First-principles data

HSE06 run on BaPd₂GeAs (I4/mmm), (100)-oriented surface, 8.8 Å film finished: theoretical E_g = 0.00 eV
N12-SX run on CsRbGeCl₃Br (Amm2) finished: theoretical E_g = 2.42 eV
PBEsol run on ordered K₀.₅Na₀.₅NbO₃ (P4/mmm) finished: theoretical E_g = 1.59 eV
sX-LDA run on SrAl₂Ge₂O₈ (P3̄), (101̄1)-oriented surface, 11.9 Å film finished: theoretical E_g = 3.32 eV
HSE06 run on Ru₂PtNiAl₄ (P4/mmm) finished: theoretical E_g = 0.00 eV
HSE03 run on Pt₂Cu₅ (C2/c), (001)-oriented surface, 17.0 Å film finished: theoretical E_g = 0.00 eV
HSE06 run on KZnP (P6̄m2), (112̄0)-oriented surface, 8.1 Å film finished: theoretical E_g = 1.81 eV
PBE0@PBE run on Ge₆TeSe₅ (Cm) finished: theoretical E_g = 1.25 eV